LDA run on Y4Au3Zn [P4/mmm, No. 123] finished: average DOS within approximately ±0.2 eV of the Fermi level = 0.661 states/eV per atom
PET-OMat-S (machine-learned potential) run on InGaAl2Sb4 [Amm2], neutral Sb vacancy (site 2 of 6), 32-atom cell, from the pure elements finished: E_f = 2.51 eV
r2SCAN run on BaAg2Bi2 [P4/nmm] finished: cell volume per atom = 29.4 A^3/atom
HSE06 run on Au2Ag7Ga2 [C2/m], (110) surface, 9.3 Å film (remark: doubtful: it includes the strain energy of another functional's geometry) finished: E_surf = 0.79 J m-2
r2SCAN run on TiPd2Sn [I4/mmm], (100) surface, 6.4 Å film finished: average DOS within approximately ±0.2 eV of the Fermi level = 0.998 states/eV per atom
r2SCAN run on MgSc2ZrO [P2/m, No. 10] finished: lattice constant a = 4.436 Å, lattice parameter b = 4.430 Å, lattice constant c = 4.566 Å
PBEsol+D3 run on BeZnGe2N4 [I-4], Sn substituting for Ge (site 2 of 2), 1 in 10 (remark: doubtful: it includes the strain energy of another functional's geometry) finished: substitutional energy = 1.08 eV
PBEsol run on InGeTe3(010) slab [P21/m, No. 11], slab thickness = 8.5 Å finished: average DOS within approximately ±0.2 eV of the Fermi level = 0.395 states/eV per atom
r2SCAN run on Ga3Al4P6Sb [R3m, No. 160] finished: lattice constant a = 3.932 Å, lattice constant c = 67.57 Å
LDA run on CsLiPbSe2(010) slab [C2/m, No. 12], slab thickness = 9.0 Å finished: CBM depth below vacuum = 1.63 eV
HSE06 run on Au3Sb2(010) slab [Ibam, No. 72], slab thickness = 22.7 Å finished: calculated E_gap = 0.00 eV
MACE-MPA-0 (machine-learned potential) run on Zn2SiO4 [I-42m] finished: softest optical mode frequency at q = 0 (negative if unstable) = 132.6 1/cm
r2SCAN run on Ba2LaPd4Sn3 [P-4m2, No. 115], neutral palladium vacancy defect (site 2 of 3), 30-atom supercell finished: mean outward displacement of first-shell atoms from the defect site = -0.008 Å, max. displacement of host atoms = 0.107 Å
HSE12s run on Co3Si, (100) film, about 8 Å thick, with Ni for the outermost Co (remark: doubtful) finished: E_vac − E_F = 4.34 eV
r2SCAN run on Gd2Ni8SiGe [Immm, No. 71] finished: magnetic moment = 1.18 μB/atom
HSE06 run on In3Al2P2As3 [Cm] finished: calculated E_gap = 1.43 eV